Calculated properties

At the r2SCAN+U level, the (10-10) surface of hexagonal FeInO3 [P63/mmc] (ending in FeO2 over In2O2) shows a surface energy per unit area of 1.22 J/m².
According to DFT-r2SCAN, a (100)-oriented surface of alpha-pentatantalum trisilicide [I4/mcm] (Ta-terminated, with Si beneath) has a surface energy per unit area of 2.83 J/m².
At the DFT-r2SCAN level, a (110)-oriented surface of platinum monosilicide (PtSi) [P4/nmm] (PtSi-terminated, with PtSi beneath) shows a surface energy per unit area of 0.73 J/m².
According to DFT-r2SCAN, the (102) surface of Cu4TiS4 [I-42m] (ending in Cu4TiS4 over Cu4TiS4) has a surface energy per unit area of 0.81 J/m².
According to r2SCAN+rVV10, a (101)-oriented surface of K2NaAlP2 [Ibam] (P-terminated, with K2NaAl beneath) has a surface energy per unit area of 0.60 J/m².
At the r2SCAN+rVV10 level, a (010)-oriented surface of BGSe (BaGa4Se7) [Pc] (terminated by a half-occupied layer of Se, with BaGaSe beneath) shows a surface energy per unit area of 0.64 J/m².
According to DFT-r2SCAN, a (10-10)-oriented surface of Mn3Sn2Ge [P6/mmm] (terminated by a half-occupied layer of MnGe, with Sn beneath) has a surface energy per unit area of 1.02 J/m².
According to DFT-r2SCAN, a (01-11)-oriented surface of Co2AlSi2 [P-3m1] (Si-terminated, with Co beneath) has a surface energy per unit area of 1.82 J/m².
At the DFT-r2SCAN level, the (001) surface of UO2(IO3)2 [P21/c] (ending in O over I, half a plane of O and O) shows a surface energy per unit area of 0.33 J/m².
According to DFT-r2SCAN, a (100)-oriented surface of Pd5AgP [P4/mmm] (terminated by a half-occupied layer of Pd2Ag, with Pd3P beneath) has a surface energy per unit area of 1.49 J/m².
According to DFT-r2SCAN, a (001)-oriented surface of K2Ni3S4 [Fddd] (K-terminated, with 2 S beneath) has a surface energy per unit area of 0.10 J/m².
At the DFT-r2SCAN level, a (0001)-oriented surface of ScHf4N5 [R-3m] (terminated by a half-occupied layer of Sc, with N beneath) shows a surface energy per unit area of 2.74 J/m².
According to DFT-r2SCAN, a (101)-oriented surface of CeCu2Ge2 [I4/mmm] (terminated by a half-occupied layer of Ce, with Cu beneath) has a surface energy per unit area of 1.38 J/m².
According to r2SCAN+rVV10, a (111)-oriented surface of Ba3MgO [Pm-3m] (terminated by a half-occupied layer of O, with Ba3Mg beneath) has a surface energy per unit area of 0.57 J/m².
According to DFT-r2SCAN, the (10-10) surface of La3NiInS7 [P63] (ending in half a plane of Ni over S) has a surface energy per unit area of 0.65 J/m².
At the DFT-r2SCAN level, the (311) surface of SrIr2 [Fd-3m] (ending in half a plane of Ir over Sr) shows a surface energy per unit area of 1.43 J/m².
According to DFT-r2SCAN, a (111)-oriented surface of Pd3In [Pm-3m] (Pd3In-terminated, with Pd3In beneath) has a surface energy per unit area of 1.22 J/m².
According to DFT-r2SCAN, the (0001) surface of Zr5Pt3 [P63/mcm] (ending in half a plane of Zr over Zr3Pt3) has a surface energy per unit area of 1.66 J/m².
According to DFT-r2SCAN, a (110)-oriented surface of Ba4Sn2O [P21/m] (Ba-terminated, with Ba and Sn beneath) has a surface energy per unit area of 0.38 J/m².
According to r2SCAN+U, the (11-1) surface of NiSb2F8 [C2/c] (ending in half a plane of F over Sb) has a surface energy per unit area of 0.19 J/m².
At the DFT-r2SCAN level, a (0001)-oriented surface of C14 MoFe2 (terminated by a half-occupied layer of Fe, with Mo beneath) shows a surface energy per unit area of 2.92 J/m².
According to DFT-r2SCAN, the (110) surface of C15 LaMg2 [Fd-3m] (ending in half a plane of Mg over LaMg) has a surface energy per unit area of 0.93 J/m².
At the DFT-r2SCAN level, a (110)-oriented surface of indium digermanate (In2Ge2O7) [Fd-3m] (terminated by a half-occupied layer of O, with a half-occupied layer of InGe, a half-occupied layer of O and InGeO3 beneath) shows a surface energy per unit area of 1.27 J/m².
According to DFT-r2SCAN, a (110)-oriented surface of In2MoO6 [P42/mnm] (O-terminated, with 2 O beneath) has a surface energy per unit area of 0.79 J/m².
At the r2SCAN+rVV10 level, a (001)-oriented surface of Ba5TeSe4 [Immm] (terminated by a half-occupied layer of BaTe, with Se beneath) shows a surface energy per unit area of 0.59 J/m².
At the DFT-r2SCAN level, a (1-11)-oriented surface of InGeTaS5 [P-1] (S-terminated, with 2 S beneath) shows a surface energy per unit area of 0.16 J/m².
According to r2SCAN+U, a (001)-oriented surface of Cu2Fe2Ge4O13 [P21/m] (terminated by 2 O, with Ge beneath) has a surface energy per unit area of 1.10 J/m².
At the DFT-r2SCAN level, a (10-10)-oriented surface of TiMo2AlC2 MAX phase (terminated by 0.5 Al (out of TiAl), with Mo (out of MoC), C (out of MoC), TiAl0.5 (out of TiAl) and MoC beneath) shows a surface energy per unit area of 2.01 J/m².
According to DFT-r2SCAN, a (110)-oriented surface of perovskite YGaO3 [Pnma] (O-terminated, with a half-occupied layer of O and Y beneath) has a surface energy per unit area of 1.65 J/m².
At the DFT-r2SCAN level, a (01-11)-oriented surface of RuIr2 [P-3m1] (RuIr2-terminated, with RuIr2 beneath) shows a surface energy per unit area of 2.60 J/m².
According to DFT-r2SCAN, a (110)-oriented surface of alpha-cristobalite gallium orthophosphate (GaO-terminated, with O beneath) has a surface energy per unit area of 0.97 J/m².
At the DFT-r2SCAN level, a (010)-oriented surface of ferroelectric tin hypothiodiphosphate (terminated by a half-occupied layer of S, with a half-occupied layer of S and SnP beneath) shows a surface energy per unit area of 0.10 J/m².